crystal  space group  system  functional  remark  result
amorphous oxide of In and Zn in the atomic ratio 1:5  -  O atom (of a hydroxyl; neighbours Zn at 2.04 Å (which has 4 O), Zn at 2.13 Å (4 O), Zn at 2.17 Å (5 O); H at 0.975 Å; 0.97 Å from the defect) at interstitial H (charge +1; as a hydroxyl; nearest metals Zn at 2.4 Å, Zn at 2.4 Å, Zn at 2.5 Å, Zn at 2.8 Å and Zn at 2.8 Å)  DFT (r2SCAN)  such values missed their lab check; a learned potential made the glass  C_Q (e²qQ/h) of ¹⁷O -5.69 MHz; quadrupole asymmetry parameter η 0.36
the gas-phase insertion SiH(CH3)3 + SiCl2 → CH3Si(CH3)2SiHCl2  -  -  transition-state theory with Eckart tunneling on r2SCAN-D4//ωB97X-D3(BJ)  the same calculation in ωB97M-V missed its lab check on rates; may be far slower at low pressure  log10 k_HPL at 100 °C (k in cm³/molecule/s) -18.6; log10 k_HPL at 200 °C (k in cm³/molecule/s) -17.8; log10 k_HPL at 300 °C (k in cm³/molecule/s) -17.2; log10 k_HPL at 400 °C (k in cm³/molecule/s) -16.7
(101) surface of α-cristobalite SiO2 with NH2 at a coverage of 4.9 nm⁻²  -  Zr atom (in C6H18N3Zr; bonded to 3 N, and to 2 N of the surface) of the adsorbed product of the step N-H* + Zr(NMe2)4 → N-Zr(NMe2)3* + HNMe2, adsorbate coverage of 0.61 per nm²  PBEsol ΔSCF on r2SCAN+rVV10 geometries  its lab check passed, but had no case like this; one of several forms of this termination; the surface is metastable, as it has a lower form; its calibration, in a metal, may not carry over; the product may have lower forms; less sure for a transition metal in a compound  binding energy Eb of the zirconium 3d5/2 level with respect to the vacuum level of the surface without adsorbates (calibrated to one measured line) 184.40 eV
amorphous In-Zn oxide (In:Zn = 1:1)  -  Zn atom (bonded to 4 O at 1.96 to 2.00 Å) (the lower in coupling of 2 such), defect-free, quenched sample 6  LAK on r2SCAN geometries  such values missed their lab check; a learned potential made the glass  C_Q(⁶⁷Zn) 19.5 MHz
bare (10-10) facet of hexagonal wurtzite ZnO  -  Mo atom (bonded to 2 O and 2 Cl, and to O of the surface) of intact adsorbed MoO2Cl2, adsorbate coverage of 0.75 per nm²  HSE06 ΔSCF on r2SCAN+rVV10 geometries  not checked against measurements; partly dissociated, with a bond stretched by over 18%; at best metastable, as a reacted form is lower; less sure, as electrons probably drifted into a level that the hole pulls down; less sure for a transition metal in a compound  ΔBE(Mo 3d5/2) vs. Mo bonded to 2 O and 2 Cl in MoO2Cl2(g) -1.76 eV
amorphous phase of In-Ga-Zn-O with 5:1:3 cation stoichiometry  -  O atom (bonded to 2 In, 1 Ga and 1 Zn; to 2 In and 2 Zn without the defect; 2.61 Å from the defect) at an O vacancy holding one H (charge -1; as H on metal; the missing O was bonded to 2 In and 2 Zn; nearest metals In at 1.6 Å, In at 2.0 Å, Zn at 2.1 Å, Zn at 3.2 Å and Zn at 3.5 Å)  HSE06 on r2SCAN geometries  such values missed their lab check; a learned potential made the glass; metals trap two of the electrons, and in HSE06 such forms are almost never as stable as charge +1  C_Q (e²qQ/h) of ¹⁷O -1.65 MHz
amorphous In-Ga oxide (In:Ga = 3:1)  -  O atom (neighbours Ga at 1.91 Å (which has 4 O), Ga at 2.06 Å (5 O), In at 2.24 Å (6 O), In at 2.30 Å (5 O); 2.44 Å from the defect) at an O vacancy (charge 0; the missing O was bonded to 2 In and 1 Ga; nearest metals In at 1.9 Å, In at 2.1 Å, Ga at 2.1 Å, In at 3.4 Å and In at 3.5 Å), 1 eV broadening, energy scale calibrated to ZnO's measured peak  r2SCAN with a full core hole  such values missed their lab check; a learned potential made the glass; it may ionize in a larger cell  O K-edge XANES peak energy (peak 5 of 5) 546.6 eV
adsorbed CH3CH(CH3)NCCH3 on Al-terminated NiAl(100)  -  -  r2SCAN+rVV10//rev-vdW-DF2  the same calculation in rev-vdW-DF2 missed its lab check  formation energy taking CH4(g), NH3(g) and H2(g) as reference states 3.02 eV
non-polar orthorhombic (Pbcn) HfO2 with N on 3.12% of the anion sites and F on 3.12% of the anion sites  -  no external stress, supercell composition Hf32O60N2F2  DFT (r2SCAN)  not checked against measurements  energy above the polar orthorhombic phase (Pca2_1) 43.5 meV per formula unit
amorphous oxide of In and Ga in the atomic ratio 2:1  -  O atom (neighbours Ga at 1.88 Å (which has 4 O), In at 2.06 Å (4 O), In at 2.08 Å (5 O); 2.71 Å from the defect) at an O vacancy holding one H (charge +1; as H on metal; the missing O was bonded to 4 In; nearest metals In at 2.2 Å, In at 2.2 Å, In at 2.5 Å, In at 2.6 Å and Ga at 3.6 Å)  LAK on r2SCAN geometries  such values missed their lab check; a learned potential made the glass  C_Q (e²qQ/h) of ¹⁷O 5.55 MHz; quadrupole asymmetry parameter η 0.45
short-circuited Re(0001)/Hf0.5Zr0.5O2(111)/Re(0001) capacitor with a polar Pca2_1 film  -  ordered alloy, 6 cation layers thick, Re (hcp) strained to the film's in-plane lattice, single-domain state, abrupt interfaces, polarization zero at cubic fluorite  PBEsol on r2SCAN+rVV10 geometries  the same calculation in r2SCAN+rVV10 missed its lab check; includes any change in the interface's bonding  change in the interfacial barrier EC − EF on ferroelectric switching (P away from minus toward the electrode) -0.14 eV
RhSi  #62  I at a vacancy trap on the Si sublattice, I coordinated by 6 Rh and 4 Si, vacancy formation energy included, I referenced to I2 gas and removed Si to elemental Si  PBEsol on rescaled r2SCAN geometries  not checked against measurements  E_sol (no ZPE) 3.55 eV; solution energy E_sol with r²SCAN ZPE 3.58 eV